tetragonal Cd4MnSeS4 (I-4, tetragonal)
functional: r2SCAN+rVV10
NN Mn–S separation: 2.41 Å
NN Cd–S separation: 2.53 Å
NN Cd–Se separation: 2.63 Å

triclinic CsPuH2Cl8 (P-1, triclinic)
functional: r2SCAN+rVV10
NN H–Cl separation: 1.30 Å
NN Pu–Cl separation: 2.49 Å
NN Cs–Cl separation: 3.62 Å

cubic Ba6PtIn2O (Fm-3m, cubic)
functional: r2SCAN meta-GGA
NN Ba–O separation: 2.74 Å
NN Ba–Pt separation: 3.04 Å
NN Ba–In separation: 4.09 Å

Pt9Cu2Au (P4/mmm)
functional: r2SCAN meta-GGA
NN Pt–Cu separation: 2.71 Å
shortest Pt–Pt distance: 2.72 Å
NN Pt–Au separation: 2.76 Å

orthorhombic Ag3Mo2O8 (Cmce, orthorhombic)
functional: r2SCAN meta-GGA
NN Mo–O separation: 1.77 Å
NN Ag–O separation: 2.18 Å

rhombohedral YNi2Cu (R-3m, rhombohedral)
functional: r2SCAN meta-GGA
NN Ni–Cu separation: 2.45 Å
NN Y–Ni separation: 2.83 Å
NN Y–Cu separation: 2.89 Å

tetragonal SrY2Sn2 (P4/mbm, tetragonal)
functional: r2SCAN meta-GGA
shortest Sn–Sn distance: 2.88 Å
NN Y–Sn separation: 3.26 Å
NN Sr–Sn separation: 3.29 Å

orthorhombic Cs4U2V2O13 (Pmmn, orthorhombic)
functional: r2SCAN meta-GGA
NN V–O separation: 1.64 Å
NN U–O separation: 1.85 Å
NN Cs–O separation: 3.10 Å

cubic MgNiRhGe (F-43m, cubic)
functional: r2SCAN meta-GGA
NN Mg–Ni separation: 2.59 Å
NN Mg–Rh separation: 2.59 Å
NN Ni–Ge separation: 2.59 Å

orthorhombic Ba(AsF3)(AsF6)2 (P2_12_12_1, orthorhombic)
functional: r2SCAN meta-GGA
NN As–F separation: 1.70 Å
NN Ba–F separation: 2.70 Å

Ba2PrUO6 (I4/m)
functional: r2SCAN+U
NN U–O separation: 2.15 Å
NN Pr–O separation: 2.36 Å
NN Ba–O separation: 2.78 Å

Sr3YFe2O9 (P-3m1)
functional: r2SCAN+U
NN Fe–O separation: 1.84 Å
NN Y–O separation: 2.16 Å
NN Sr–O separation: 2.67 Å